Calculated properties

Formula  Symmetry  Case  Theory  Remark  Result
Mo4S5Se2Te  Pm  sheet, 3 layers  r2SCAN+D3(BJ)  doubtful  ionization potential (IP) 4.29 eV
GeTe3  P4/mmm  -  SG4  -  DOS within ~0.4 eV of E_F 0.411 states/eV per atom